Simulation summary

triclinic MgIn₂(BO₃)₂ in P-1 by DFT-r2SCAN → splitting of the top two valence bands 1.51 eV
monoclinic Ba₃O₂(PO₄) in Cm by DFT-r2SCAN → electron effective mass along c 3.7 m0
tetragonal BaAl₂ in P4/nmm by DFT-r2SCAN → heat of formation -0.29 eV/atom
tetragonal NiPdAl₂ in P4/mmm by DFT-r2SCAN → L* 63, redness (a*) 12, CIELAB b* (+ yellow, − blue) -9, C* value in CIELAB color space 15
rhombohedral K₄TlNp₃Se₈ in R-3m by r2SCAN+rVV10 → potassium 3p occupation number per atom 6.0, band center ε_3p − EF of occupied K states -14.08 eV, thallium 6s occupation number per atom 1.7, band center ε_6s − EF of occupied Tl states -4.56 eV, thallium 6p occupation number per atom 1.2, neptunium 6d occupation number per atom 2.1
orthorhombic SrHfF₆ in Cmme by DFT-r2SCAN → avg. Bader vol. (Sr) 16.6 Å3, avg. Bader vol. (Hf) 9.2 Å3, avg. Bader vol. (F) 13.8 Å3
monoclinic LaSe₂F in Cm by DFT-r2SCAN → electron effective mass at 11° from the a axis 0.21 m0, electron effective mass me* along the b direction 0.58 m0, electron effective mass along a direction 11° from the reciprocal axis c* 1.1 m0
tetragonal Ca₅Pt₄Au in P4/mmm by DFT-r2SCAN → σ_abs/V for a small spherical nanoparticle in water at λ = 400–700 nm 30 μm²/μm³, σ_abs/V for a small spherical nanoparticle in water at λ = 700–1350 nm 3.0 μm²/μm³